Simulation summary

clean Al(111), ordered monolayer of the sulfonic acid C4H10O3S (R-SO3H → RSO3* + ½ H2, R = butyl), surface density 3.63 molecules per nm², 1 in each cell by rev-vdW-DF2 (remark: this kind of calculation missed its lab check; such tilts were far too large) -> inclination of the molecular tails to the surface normal 38 °